DFT results

## rhombohedral antimony tritelluride (space group R-3m), Zn substituting for Sb (Zn(Sb)), with the pure elements as reservoirs
r2SCAN+rVV10 with HSE06 band edges results
remark: an unsure finite-size correction; not checked against measurements
formation energy with the Fermi level at midgap: -0.45 eV
most stable charge state with the Fermi level at midgap: -1 e

## anatase titania, Ag interstitial defect (Ag(i)), with the pure elements as reservoirs
HSE06 results
remark: a lower state may be missing; not checked against measurements
formation energy with the Fermi level at midgap: 1.75 eV
most stable charge state with the Fermi level at midgap: 2 e
ΔE_f(q = +3) with the Fermi energy at the VBM: -3.67 eV
ΔE_f(q = +2) with the Fermi energy at the VBM: -1.93 eV
ΔE_f(q = +1) with the Fermi energy at the VBM: 0.08 eV

## gallium antimonide-I, Si interstitial defect (Si(i)), with the pure elements as reservoirs
rev-vdW-DF2 with HSE06 band edges results
remark: an unsure finite-size correction; a lower state may be missing; not checked against measurements
formation energy with the Fermi level at midgap: 3.02 eV
most stable charge state with the Fermi level at midgap: 2 e

## hexagonal boron nitride, Y substituting for B (Y(B)), with the pure elements as reservoirs
rev-vdW-DF2 with HSE06 band edges results
remark: not converged with the cell's size; not checked against measurements
formation energy with the Fermi level at midgap: 3.36 eV
most stable charge state with the Fermi level at midgap: 0.00 e

## B3 aluminum arsenide, In substituting for Al (In(Al)), with the pure elements as reservoirs
r2SCAN with HSE06 band edges results
remark: not checked against measurements
formation energy with the Fermi level at midgap: 0.59 eV
most stable charge state with the Fermi level at midgap: 0.00 e

## aluminum antimonide (space group F-43m), P substituting for Sb (P(Sb)), with the pure elements as reservoirs
rev-vdW-DF2 with HSE06 band edges results
remark: not checked against measurements
formation energy with the Fermi level at midgap: -0.70 eV
most stable charge state with the Fermi level at midgap: 0.00 e

## α-tellurium dioxide, B substituting for Te (B(Te)), with the pure elements as reservoirs
rev-vdW-DF2 with HSE06 band edges results
remark: not checked against measurements
formation energy with the Fermi level at midgap: -2.29 eV
most stable charge state with the Fermi level at midgap: -1 e

## MgAl2O4 spinel (space group Fd-3m), interstitial Na, with the pure elements as reservoirs
rev-vdW-DF2 with HSE06 band edges results
remark: a lower state may be missing; not checked against measurements
formation energy with the Fermi level at midgap: 2.44 eV
most stable charge state with the Fermi level at midgap: 1 e

## bixbyite indium sesquioxide, Mo substituting for In (Mo(In)), on the 24d site with 6 O neighbours at a mean 2.19 Å, with the pure elements as reservoirs
rev-vdW-DF2 with HSE06 band edges results
remark: a lower state may be missing; not checked against measurements
formation energy with the Fermi level at midgap: -3.30 eV
most stable charge state with the Fermi level at midgap: 3 e

## ordered In0.75Al0.25As (space group P-43m), Cu interstitial defect (Cu(i)), an ordered alloy, with the pure elements as reservoirs
rev-vdW-DF2 with HSE06 band edges results
remark: a lower state may be missing; not checked against measurements
formation energy with the Fermi level at midgap: 0.94 eV
most stable charge state with the Fermi level at midgap: 1 e

## sapphire (aluminium oxide), Fe substituting for Al (Fe(Al)), with the pure elements as reservoirs
HSE06 results
remark: a hybrid suits this metal reservoir poorly; not checked against measurements
formation energy with the Fermi level at midgap: 3.90 eV
most stable charge state with the Fermi level at midgap: 0.00 e
ΔE_f(q = +2) with the Fermi energy at the VBM: 2.26 eV
ΔE_f(q = +1) with the Fermi energy at the VBM: 2.76 eV
ΔE_f(q = 0) with the Fermi energy at the VBM: 3.90 eV
ΔE_f(q = -1) with the Fermi energy at the VBM: 8.12 eV

## 2H-molybdenum diselenide (space group P63/mmc), Cr substituting for Mo (Cr(Mo)), with the pure elements as reservoirs
rev-vdW-DF2 with HSE06 band edges results
remark: a lower state may be missing; not checked against measurements
formation energy with the Fermi level at midgap: 0.64 eV
most stable charge state with the Fermi level at midgap: 0.00 e